bare amorphous HfO2 substrate, tricarbonyl(trimethylenemethane)ruthenium adsorbed on a full inhibitor layer of (dimethylamino)trimethylsilane (bound by SiMe3(NMe2) → SiC3H9* + C2H6N*; 0.8 per nm²), 1.19 nm² cell / transition-state theory on optB88-vdW//r2SCAN+rVV10 (remark: not checked against measurements; one patch of a glass that a learned potential made; with estimated vibrations) / activation energy for molecular desorption from the Arrhenius equation at 250 °C 1.14 eV / base-10 logarithm of the rate constant for desorption of the intact molecule in s⁻¹ at 150 °C 4.2 / base-10 logarithm of the rate constant for desorption of the intact molecule in s⁻¹ at 250 °C 6.8 / base-10 logarithm of the rate constant for desorption of the intact molecule in s⁻¹ at 350 °C 8.6
bare TiN(100), reaction C2F3O2* → C2F3O* + O* at a full inhibitor layer of CF3COOH (bound by CF3COOH → C2O2F3* + ½ H2; 5.6 per nm²), 1.78 nm² cell / r2SCAN+rVV10 / dTS(C–O) of the bond cleaved in the reaction 2.03 angstrom / minimum possible magnitude of the transition state's imaginary frequency 185 cm-1
amorphous SiO2 with 4.1 OH/nm², tricarbonyl(trimethylenemethane)ruthenium adsorbed on a full inhibitor layer of benzoic acid (bound by PhCOOH + OH* → C7H5O2* + H2O; 3.4 per nm²), 1.45 nm² cell / r2SCAN+rVV10 (remark: not checked against measurements; one patch of a glass that a learned potential made; the slab has a lower form) / E_ads of the molecule (negative = bound) -0.60 eV
W(110) (clean surface), reaction [C4H9S]* + HfCp2Me2 → Me* + [C4H9S]Hf(C5H5)2Me (HfCp2Me2 = bis(cyclopentadienyl)dimethylhafnium) at a full inhibitor layer of butanethiol (bound by BuSH → C4H9S* + ½ H2; 6.1 per nm²), 1.48 nm² cell, gas at 10 Pa / transition-state theory on optB88-vdW//r2SCAN+rVV10 (remark: not checked against measurements; from a constrained structure, not a true saddle; with estimated vibrations) / kB T² d ln k/dT for the reaction from the adsorbed state at 250 °C 8.72 eV / log10 of the forward rate constant from the adsorbed state (s⁻¹) at 250 °C -74.0 / log10 of the reactive sticking probability at 250 °C -87.1
Ru(0001) (clean surface), reaction [C4H9Si]H* + Hf(NMe2)4 → [C4H9Si]Hf(NMe2)3* + HNMe2 (Hf(NMe2)4 = tetrakis(dimethylamido)hafnium) at a full inhibitor layer of butylsilane (bound by SiH3(nBu) → SiC4H10* + H2; 6.3 per nm²), less one molecule per cell,, 1.57 nm² cell / optB88-vdW//r2SCAN+rVV10 (remark: not checked against measurements; from a constrained structure, not a true saddle; the reference layer relaxed to a lower form) / ETS relative to the separated reactants 7.41 eV / Ea from the adsorbed state 8.25 eV
Cu(100) (clean surface), reaction Ru(tmm)(CO)3 → Ru(tmm)(CO)2* + CO* (Ru(tmm)(CO)3 = tricarbonyl(trimethylenemethane)ruthenium), 1.01 nm² cell / r2SCAN+rVV10 (remark: this method missed its lab check on barriers; a higher saddle may lie on the way) / ETS relative to the separated reactants -1.24 eV